Computed values

Crystal & Symmetry & System & Method & Result \\
\hline
Sc$_5$Si$_2$Bi & Fmmm & - & PBEsol & N(E) within ~0.4 eV of E$_F$ 1.202 states/eV per atom \\
Nb$_2$V$_3$Tl & Amm2 & - & r2SCAN & N(E) within ~0.4 eV of E$_F$ 0.861 states/eV per atom; formation energy referenced to the Cmmm phases of V$_5$Tl and Nb$_5$Tl 64.20 meV per atom \\
Ru$_2$Al$_3$ & I4/mmm & As replacing Ru (As$_{Ru}$), 10% As substitution & r2SCAN & N(E) within ~0.4 eV of E$_F$ 0.298 states/eV per atom \\
Sr$_4$Pb$_4$Si$_3$Ge & Pm & - & PBEsol & N(E) within ~0.4 eV of E$_F$ 0.541 states/eV per atom \\
MgPtPdAg & Pmmm & - & r2SCAN+D3(BJ) & N(E) within ~0.4 eV of E$_F$ 0.356 states/eV per atom \\
delta-tungsten mononitride & - & Rh replacing W (Rh$_{W}$), 1 out of 18 & LDA & N(E) within ~0.4 eV of E$_F$ 0.445 states/eV per atom \\
SrPdRhGe$_2$ & P4/nmm & neutral vacant Sr site (Va$_{Sr}$), 30-atom simulation cell & HSE06 & N(E) within ~0.4 eV of E$_F$ 0.356 states/eV per atom \\
La$_4$BiAs$_2$Te & P2/m & neutral Bi-on-Te antisite (Bi$_{Te}$), 32-atom simulation cell & PBEsol & N(E) within ~0.4 eV of E$_F$ 0.306 states/eV per atom \\